{"compound": "Sc4Zr9S24", "space_group": "Cm", "system": "(001)-oriented surface", "method": "r²SCAN+rVV10", "γ_surf [J/m²]": 0.16}
{"compound": "Cs5RbPtTe2", "space_group": "Pnma", "system": "(100)-oriented surface", "method": "r²SCAN+rVV10", "γ_surf [J/m²]": 0.28}
{"compound": "Na2Mo3Se4", "space_group": "P-1", "system": "(010) surface", "method": "DFT-r2SCAN", "remark": "may be polar", "γ_surf [J/m²]": 0.53}
{"compound": "CuBeGaSe3", "space_group": "Cm", "system": "(010)-oriented surface", "method": "DFT-r2SCAN", "γ_surf [J/m²]": 0.41}
{"compound": "Ni2SnAs", "space_group": "Pbcm", "system": "(010)-oriented surface, spin-unpolarized", "method": "r²SCAN+rVV10", "γ_surf [J/m²]": 1.33}
{"compound": "ordered Ba0.125Sr0.875ZnO2", "space_group": "Pm", "system": "(101)-oriented surface", "method": "DFT-r2SCAN", "γ_surf [J/m²]": 0.92}
{"compound": "iron vanadate-II", "system": "(112)-oriented surface", "method": "DFT-r2SCAN", "γ_surf [J/m²]": 0.61}
{"compound": "Ti2V2Mn3Co", "space_group": "R-3m", "system": "(11-20)-oriented surface", "method": "DFT-r2SCAN", "γ_surf [J/m²]": 2.10}